{"formula": "Ru", "sg": "P63/mmc", "case": "atomic H adsorbate on the (0001)-oriented surface, H in a mid-terrace fcc site, bound to 3 terrace Ru atoms, one H per 8.1 Å of step, close-packed A step (square microfacet), unreconstructed vicinal (01-19) surface, alternating A and B steps, mean terrace width 10.5 Å", "xc": "DFT-PBEsol", "remark": "converged only to about 0.04 eV", "work function minus that of the bare surface [eV]": -0.04}